[PBEsol on rescaled r2SCAN geometries] Nb [Im-3m, cubic], one oxygen atom captured by a single vacancy, vacancy creation plus O insertion from an O₂ gas reservoir, O–Nb coordination number 5 (remark: not checked against measurements): solution energy (without zero-point energy) = -1.96 eV, solution energy (with zero-point energy from r2SCAN) = -1.93 eV
[RPBE//rev-vdW-DF2] ruthenium (10-15) surface with adsorbed CH₃O, slab cell with a surface area of 1.35 nm² (remark: at best metastable in rev-vdW-DF2; a forced packing, past saturation): mean formation energy per adsorbate (12.6 per nm², against CH4(g), H2O(g) and H2(g)) = 2.40 eV
[HSE06 on r2SCAN geometries] underdense amorphous InGaZnO₄ of density 5.24 g/cm³, O atom (neighbours Ga at 1.87 Å (which has 3 O), In at 2.12 Å (4 O), In at 2.16 Å (4 O); 1.98 Å from the defect) at an O vacancy (charge +1; the missing O was bonded to 1 In, 1 Ga and 1 Zn; nearest metals Ga at 1.5 Å, Zn at 2.0 Å, In at 2.4 Å, Zn at 3.0 Å and In at 3.6 Å) (remark: not checked against measurements; a learned potential made the glass; this form is never the stable one in HSE06): isotropic ¹⁷O hyperfine coupling = -54.5 MHz, principal ¹⁷O hyperfine value (smallest in size) = -42.0 MHz, principal ¹⁷O hyperfine value (middle in size) = -42.8 MHz, principal ¹⁷O hyperfine value (largest in size) = -78.8 MHz
[DD-PBE0 on HSE06 geometries] alpha-Al₂O₃, gallium-on-aluminum substitution, charge +1, spin 1/2, about C1 symmetry, nucleus: O with 3 Al at 1.87 to 1.95 Å and 1 Ga at 2.04 Å, 2.67 Å from the atom with the most spin: isotropic ¹⁷O hyperfine coupling a = -2.04 MHz, axial ¹⁷O hyperfine coupling b (A∥ = a + 2b) = -4.07 MHz, quadrupole coupling eQVzz/h of ¹⁷O = 2.52 MHz, net spin on the atom (in its Voronoi cell) = 0.020 electrons
[HSE06] wurtzite AlN with Mg on 33.3% of the cation sites and Ta on 16.7% of the cation sites, stress-free, one quasi-random Al24Mg16Ta8N48 cell (remark: the same calculation in r2SCAN+rVV10 missed its lab check): optical permittivity perpendicular to c = 4.72, optical permittivity along c = 5.08
[PBEsol on r2SCAN+rVV10 geometries] anatase polymorph of TiO₂ with 2 La and 1 W incorporated substitutionally at Ti sites for every 8 formula units, most stable configuration found, fully relaxed cell, P1 symmetry, ideal anatase axes with a ≤ b (remark: not checked against measurements; the anatase cell is probably only metastable; the anatase cell is partly reconstructed): mean Born effective charge of W along a = 4.41 e, mean Born effective charge of W along b = 7.11 e, mean Born effective charge of W along c = 5.47 e, mean Born effective charge of O along a = -2.65 e, mean Born effective charge of O along b = -2.81 e, mean Born effective charge of O along c = -2.36 e
[TASK] N substituting for the Ge atom at a dangling-bond site (three Ge back bonds) near the Al₂O₃/Ge(001) interface, interface 2 (lower Ge(001) face in contact with Al₂O₃), 0.5 Å into the Ge (remark: one site in one model; shallow levels aren't counted): stable charge with the Fermi level at the VBM of Ge = 0.00 e, stable charge with the Fermi level at the CBM of Ge = -1 e
[rev-vdW-DF2] RhAl(110) slab with one As atom substituted at the Rh site 0.2 Å below its Al/Rh-terminated surface, optimized geometry has As off its nominal site (remark: this method missed its lab check on pure metals): substitution energy (As taken from gaseous AsH3 minus 3/2 H2, Rh returned to solid Rh) = 0.50 eV, segregation energy (from the like site 4.3 Å deep, negative if this site is favored) = -2.51 eV
[LC-ωPBE-D3(BJ)/SMD//B3LYP-D4] GeH₂(SiH₃)–SiH₃ + H2O (aqueous Ge–Si cleavage assisted by HF, SiGe cluster model), 3 additional explicit water molecules, 1 M etchant, direct pathway without adduct formation (remark: this method missed its lab check; the change with temperature is unreliable; ωB97M-V's barriers for Ge and SiGe are far above those from measured etch rates): log10 of the Eyring rate per bond in s⁻¹ (80 °C, 1 mol/L of etchant) = -16.7
[HSE06] V_O in an m-HfO₂(010) stack with Mo(110) electrodes on both sides and 5.6 excess O/nm², 3-fold Hf-coordinated site in m-HfO₂, 9.9 Å from the electrode's outermost plane at interface 2, 9.4×10¹³ cm⁻² (remark: one site in one model; another charge is nearly as low): charge state at the electrode's Fermi level = 0.00 e, number of Bader electrons that the electrode gains from the defect = 0.00, shortest distance across the vacancy, Hf-Hf = 3.27 Å
[ωB97M-V/SMD//B3LYP-D4] transition state in the aqueous cleavage of the Si-H bond of Si(SiH3)3-H (a cluster model of silicon) by H3PO4, 3 further explicit waters, etchant at 1 mol/L, direct path with no adduct; at this point: Si-O forms, Si-H breaks and 2 H transfers: Si-H Wiberg bond order (bond to the leaving group) = 0.42, intrinsic atomic orbital charge on the central Si = 0.30 e, intrinsic atomic orbital charge on the leaving H = -0.30 e, Si-O Wiberg bond order (forming bond) = 0.40
[scalar-relativistic r2SCAN] an isolated pair of neutral Ga and Nb atoms, lowest electronic state found, relative to the separate atoms (remark: not checked against measurements): interaction energy (0.3 Å apart) = 8115.6 eV, interaction energy (0.35 Å apart) = 5470.3 eV, interaction energy (0.4 Å apart) = 3788.0 eV, interaction energy (0.45 Å apart) = 2704.4 eV, interaction energy (0.5 Å apart) = 1995.2 eV, interaction energy (0.6 Å apart) = 1074.6 eV
[r²SCAN] N_O + H near the interface of amorphous HfO₂ on amorphous InGaZn₄O₇, distance from interface 1 into the amorphous InGaZn₄O₇: 2.7 Å (remark: one site in one model; shallow levels aren't counted; the passivant doesn't stay bonded at the defect; includes a wider rearrangement of the stack): stable charge with the Fermi level at the VBM of amorphous InGaZn4O7 = 4 e, stable charge with the Fermi level at the CBM of amorphous InGaZn4O7 = 0.00 e
[r2SCAN+rVV10] bare Si(100), with buckled dimers (p(2×2)), band of the symmetric C-H stretch of CH3 bonded to N (2 modes per cell) at the reacting site after the step SiMe3(NMe2) → SiMe3* + NMe2*, 1.2 nm² cell (remark: the product may have lower forms): mean length of the stretching bonds = 1.099 Å, Cartesian force constant between the bond's two atoms (along the bond) = 27.9 eV/Å²
[PBEsol ΔSCF on r2SCAN+rVV10 geometries] NiAl(110) (clean surface), C atom (bonded to 2 O, and to Ni of the surface) of intact adsorbed CO2, at a coverage of 1.08/nm² (remark: not checked against measurements; at best metastable, as a reacted form is lower): core-level C 1s binding-energy shift (relative to C bonded to 2 O in gaseous CO2, after adding the adsorbate-free surface's work function) = -5.81 eV
[r2SCAN+rVV10//rev-vdW-DF2] CH₂N on Mo(111) (remark: the same calculation in rev-vdW-DF2 missed its lab check): formation energy (against CH4(g), NH3(g) and H2(g)) = 0.39 eV
[RPBE//rev-vdW-DF2] Al(CH₃CH(CH₃)O)(CH₃)(ads) on gamma-TiAl(110) (Al-terminated) (remark: the same calculation in rev-vdW-DF2 missed its lab check): formation energy (against Al(s), CH4(g), H2O(g) and H2(g)) = 1.59 eV
[r2SCAN+rVV10] amorphous SiO2 with 4.1 OH per nm², reaction C4H11O3Si* + H* → Si(nBu)(OH)3 at a full inhibitor layer of butyltrihydroxysilane (bound by Si(nBu)(OH)3 + H* → SiC4H11O2* + H2O; 2.8 per nm²), 1.45 nm² cell (remark: one patch of a glass that a learned potential made; the slab has a lower form): length of the new O-Si bond in the product = 1.65 Å
[PBEsol] NH₂/NH-terminated β-Si₃N₄(0001) (6.0 NH₂ nm⁻², 6.0 NH nm⁻²), band of the rock of NH2 bonded to Si (9 modes per cell), 1.5 nm² per periodic cell (remark: not checked against measurements; rough, from few k-points): infrared intensity (per cell, summed over both in-plane directions) = 2600 km/mol
[r²SCAN] amorphous Ga-Zn oxide (Ga:Zn = 1:5), Zn atom (bonded to 2 O and 1 H; to 3 O without the defect; 1.75 Å from the defect) at an O vacancy holding one H (charge -1; as H on metal; the missing O was bonded to 4 Zn; nearest metals Zn at 1.8 Å, Zn at 1.8 Å, Zn at 2.2 Å, Zn at 2.7 Å and Zn at 3.3 Å) (remark: not checked against measurements; a learned potential made the glass; metals trap two of the electrons, and in HSE06 such forms are almost never as stable as charge +1; without the cell's charged background, about 0.2 eV higher per unit of positive charge; with the core hole its sign may differ): initial-state Zn 1s binding-energy shift (relative to its element's mean in the defect-free film) = 1.46 eV, initial-state Zn 1s binding-energy shift (relative to the same atom without the defect) = 0.96 eV
[rev-vdW-DF2//r2SCAN+rVV10] RuAl(110) surface carrying 16.0 adsorbed nitrogen atoms per nm², with no adsorbates beforehand, reaction N(g) → N(surface), 1.00 nm² slab cell (remark: r2SCAN+rVV10 missed its lab check; a rebuilt layer, which a real surface needn't reach; r2SCAN+rVV10's magnetism here may be an artefact): mean reaction energy (from zero up to this coverage) = -5.61 eV
[transition-state theory on r2SCAN+rVV10] amorphous Si₃₆F₈O₆₈ representing fluorosilicate glass (SiOF) with 7 at.% F, one H2O molecule, diffusion bottleneck of a single cell, in an Si8O8 ring, centered 2.32 Å from the closest atom of the guest-free glass, closest contact d(H–O) = 1.85 Å (remark: not checked against measurements; the glass is a bond-switching model; uncertain by an order of magnitude or more; a real film may be far more permeable): log10 of the permeability in mol/(m s Pa) (that cell's, dilute gas, 200 °C) = -14.3, log10 of the permeability in mol/(m s Pa) (that cell's, dilute gas, 400 °C) = -14.4, log10 of the permeability in mol/(m s Pa) (that cell's, dilute gas, 900 °C) = -14.4
[transition-state theory on optB88-vdW//r2SCAN+rVV10 (no better than guessing on published processes)] bare Ru(0001) vs. a-SiO₂ (4.1 OH/nm²), initial uptake of tricarbonyl(1,3-cyclohexadiene)ruthenium after the inhibitor butanal (100 Pa; a full layer wherever it stays), precursor partial pressure 10 Pa (remark: r2SCAN+rVV10 missed its lab check on sticking probabilities; first steps on ideal surfaces, not a film's selectivity; one patch of a glass that a learned potential made; the limits are for a further step that takes 1 s or no time; the slab has a lower form; this approach missed its lab check on selectivity; uptake on Ru(0001) may be too high; uptake on SiO2 may be too low): lower limit of log10 of the uptake rate on Ru(0001) over that on SiO2 (150 °C) = -10.1, lower limit of log10 of the uptake rate on Ru(0001) over that on SiO2 (250 °C) = -8.6, lower limit of log10 of the uptake rate on Ru(0001) over that on SiO2 (350 °C) = -7.6, upper limit of log10 of the uptake rate on Ru(0001) over that on SiO2 (150 °C) = -1.6, upper limit of log10 of the uptake rate on Ru(0001) over that on SiO2 (250 °C) = -0.2, upper limit of log10 of the uptake rate on Ru(0001) over that on SiO2 (350 °C) = -0.7
[PBEsol + Boltzmann transport with electron-phonon scattering] L21 Cu₂ZrIn (remark: the same calculation in r2SCAN missed its lab check): phonon-limited resistivity at 295 K = 15.3 μΩ cm, electron mean free path at 295 K, as ρλ over the phonon-limited resistivity = 8.39 nm
[HSE06//r2SCAN+rVV10] hydroxylated m-HfO₂(-111) (2.3 nm⁻² terminal OH, 2.3 nm⁻² bridging OH) with 3.1 nm⁻² adsorbed HCl, removal of one surface atom as HfCl4(g), 1.31 nm² slab cell (remark: not checked against measurements; a rebuilt layer, which a real surface needn't reach; an upper bound): removal energy (at the easiest site found, with any ligands taken from the surface) = 7.60 eV
[RPBE//rev-vdW-DF2] reaction TiCl4* + SiCl3* → TiCl3* + SiCl4* on Si-terminated C49-TiSi2(021) (axes a < c < b) (remark: the path may rise further; only an estimate, as no saddle converged; further bonds break past the saddle; the top lies below the separated reactants or products): activation barrier from the separately adsorbed reactants = 0.23 eV
[ωB97X-D3(BJ)] homogeneous gas reaction MoOCl₄ + NH₃ → Mo(NH₂)(OH)Cl₄ (addition route): Hirshfeld charge on the Mo in the product = 0.80 e
[optB88-vdW//rev-vdW-DF2] bond scission in CH₄* yielding CH₃* + H* on hexagonal MoSi₂(10-11) terminated by Si atoms (remark: the same calculation in rev-vdW-DF2 missed its lab check): activation barrier from the adsorbed reactant = 1.54 eV, energy of the transition state relative to the gas-phase reactant = 1.34 eV
[HSE06 + Boltzmann transport with a constant mean free path] CaNi₁₂B₆ [R-3m, rhombohedral], r2SCAN-relaxed structure (remark: the same calculation in r2SCAN missed its lab check): ordinary weak-field Hall coefficient at 295 K (negative if electron-like) (field along a) = -0.911 ×10⁻¹⁰ m³/C, ordinary weak-field Hall coefficient at 295 K (negative if electron-like) (field along c) = -0.393 ×10⁻¹⁰ m³/C, ordinary weak-field Hall coefficient at 295 K (negative if electron-like) (averaged over directions) = -0.738 ×10⁻¹⁰ m³/C
[ωB97M-V//ωB97X-D3(BJ)] the gas-phase dissociation SiMe3(OEt)⁺ → SiMe2(OEt)⁺ + CH3 (remark: not checked against measurements): dissociation energy at 0 K = 0.67 eV
[scalar-relativistic r2SCAN] free pair of neutral titanium and cesium atoms, spin-polarized (unrestricted), lowest state found: expectation value of S² (2.2 Å apart) = 3.84, expectation value of S² (2.4 Å apart) = 3.85, expectation value of S² (2.6 Å apart) = 3.83, expectation value of S² (2.8 Å apart) = 3.83
[r2SCAN molecular dynamics] initially bare Cu(111), after adding 9.1 Cl per nm², one impact of a neutral 50 eV Ar atom, incident along the normal, aimed at a point 0.1 Å from the middle of the widest gap between the top atoms, on a line that passes 0.09 Å from Cu 0.5 Å below the top and 1.39 Å from Cu 2.5 Å below the top, slab at 0 K, depths below the host's highest atom, negative above it (remark: the pseudopotentials make the closest collision's repulsion too high; one trajectory, not a mean): distance from the projectile to its nearest atom (at 31.4 fs) = 2.56 Å, distance from the projectile to its nearest atom (at 45.6 fs) = 2.89 Å, distance from the projectile to its nearest atom (at 59.4 fs) = 2.95 Å, distance from the projectile to its nearest atom (at 72.6 fs) = 3.15 Å, distance from the projectile to its nearest atom (at 85.7 fs) = 3.48 Å, distance from the projectile to its nearest atom (at 98.6 fs) = 3.88 Å